Within PET-OMat-S (machine-learned potential), monoclinic Fe9Ge [#12] (at 5 GPa) is found to have a softest optical mode frequency at q = 0 (negative if unstable) of 137.7 cm-1.

trigonal Sc3InO6 [#164] was studied in r2SCAN, where its calculated energy band gap equals 3.34 eV.

Within r2SCAN, trigonal tin monocarbide [#156] (+2.4% biaxial strain in the (0001) plane) (remark: without LO-TO splitting) is found to have an ω_max(Γ) of 646 cm-1.

monoclinic PdTeSe [#14] (+1.6% uniaxial strain along [010], other dimensions held) was studied in r2SCAN, where its calculated energy band gap equals 0.00 eV.

Within r2SCAN, monoclinic HfCdGa2 [#12] is found to have an average DOS within approximately ±0.4 eV of the Fermi level of 0.296 states/eV per atom and a highest phonon frequency at q = 0 for the cell used in the calculation of 195.9 cm-1.

Within r2SCAN, tetragonal Zn3S2Se [#119] is found to have a unit-cell edge length a of 3.874 Å, a c-axis lattice parameter of 16.45 Å, a density ρ of 4.564 g/cm3, a ⟨dNN⟩ of 2.359 Å, a smallest first-neighbour distance of selenium of 2.430 Å and a maximum distance from Se to its first-shell neighbors of 2.430 Å.

Within mBEEF, tetragonal Ti5MoAu2 [#115] is found to have a formation energy of -0.44 eV/atom.

tetragonal ScNb2Si2 [#127] was studied in PBEsol+DMFT, where its largest persistent d-electron local moment in the paramagnet equals 0.103 μ_B, its largest unscreened (instantaneous) d-shell local moment equals 1.735 μ_B and its mass enhancement factor equals 1.075.

Within HSE06, tetragonal Ca2CuZnO4 [#123] is found to have a formation energy of -1.74 eV/atom.

Within PBEsol, tetragonal CuIn3Sb2S2 [#115] is found to have an elastic stiffness constant C33 of 59.47 GPa, an elastic stiffness constant C44 of 23.32 GPa, a Poisson's ratio (Hill) of 0.347, a longitudinal wave velocity of the polycrystalline aggregate of 3.791 km s⁻¹, a polycrystalline transverse sound velocity of 1.835 km s⁻¹ and a Debye temperature ΘD from the average sound velocity of 204.5 K.

monoclinic LaScTa2O8 [#5] (-3% biaxial strain in the (100) plane, other dimensions held) was studied in TASK, where its calculated smallest direct gap equals 4.932 eV.

tetragonal MgAs2 [#98] (at 2 GPa) was studied in PET-MAD-S 1.6 (machine-learned potential), where its directionally averaged lattice thermal conductivity κL at room temperature equals 5.801 W/(m·K), its κL (⊥ c, 300 K) equals 5.018 W/(m·K), its c-axis κ_lat at room temperature equals 7.367 W/(m·K) and its mean κ_lat of the monoisotopic crystal at room temperature equals 5.842 W/(m·K).

Within PET-OMAD-S (machine-learned potential), monoclinic Cs3RbCu2AsP [#6] is found to have a formation energy of -0.30 eV/atom.

Within N12, triclinic AgMnInS3 [#1] (+2% biaxial strain in the (001) plane) is found to have a calculated energy band gap of 0.82 eV.

Hf2ZrAl3 [Cmmm] (on the lattice of Hf2ZrIn3) was studied in HISS, where its average DOS within approximately ±0.2 eV of the Fermi level equals 0.545 states/eV per atom.

Within PBEsol, NaCl-type strontium monoxide (-2.4% uniaxial strain along [111], other dimensions held) is found to have a static relative permittivity of 17.8. Experiment gives unstrained SrO (Fm-3m) a static permittivity of 13.